DFT results

crystal & space group & functional & remark & mh* (harmonic average over directions) [m_e] \\
\hline
GeO & Pmn21 & DFT (PBE) & - & 0.480 \\
cubic Cs2NaAlCl6 & Fm-3m & DFT (PBEsol) & doubtful & 1.607 \\